rearranged NH2/NH-terminated amorphous Si3N4 after adsorption of 0.9 HCl/nm², 1.16 nm² slab cell by r²SCAN+rVV10 (remark: a rebuilt layer, which a real surface needn't reach; from a provisional projection; one patch of a glass that a learned potential made) => avg. ICOHP (Si–N back bonds, intact), before modification, surface Si binding 1 added Cl -8.39 eV, mean ICOHP per intact Si–N back bond in the modified surface, surface Si carrying 1 added Cl -8.25 eV